Task: estimate the r²SCAN result for Sc3PtCu2 in P-3m1.
Answer: K_0 112 GPa

Q: What does r2SCAN+rVV10 give for ZnGaGeAs3 in Cm?
A: The K_0 is 73 GPa.

Task: estimate the r2SCAN+rVV10 result for ZnIn2TeS3 in P2/m.
Answer: K_0 37 GPa

Task: estimate the r²SCAN result for Pd3Al2 in Pnma.
Answer: K_0 172 GPa

Q: What does r2SCAN+rVV10 give for Li2SiF6 in P321?
A: The K_0 is 58 GPa.

Q: What does r2SCAN+rVV10 give for BiIn3S6 in P21/m?
A: The K_0 is 39 GPa.

Q: What does r2SCAN+rVV10 give for Cd3SeS2 in Fdd2?
A: The K_0 is 60 GPa.

Q: What does r2SCAN+rVV10 give for CeBi2O4Se in P4/mmm?
A: The K_0 is 111 GPa.

Q: What does r²SCAN give for kesterite-type Cu2MgSnS4?
A: The K_0 is 71 GPa.

Q: What does r²SCAN give for Nb4W2Mo3 in P-3m1?
A: The K_0 is 238 GPa.

Task: estimate the r2SCAN+rVV10 result for Fe2P-type Pt2Ge in P-62m.
Answer: K_0 205 GPa

Q: What does r2SCAN+D4 give for HgGe15Si16S48 in P1?
A: The K_0 is 18 GPa.

Q: What does r²SCAN give for NaInS2 in R-3m?
A: The K_0 is 53 GPa.

Q: What does r²SCAN give for Cu4TeS3 in Pmn21?
A: The K_0 is 80 GPa.

Task: estimate the r²SCAN result for B2 VMn.
Answer: K_0 89 GPa

Q: What does PBEsol give for BaAl3Si in I4mm?
A: The K_0 is 60 GPa.